At the vdW-DF2 level, ClF3 on an otherwise clean Ir(111) surface (coverage 0.98 per nm², reacted: split into Cl (on Ir) and 3 × F (on Ir), 3 Cl-F bonds opened) shows a shortest bond from adsorbate F to surface Ir of 2.00 Å.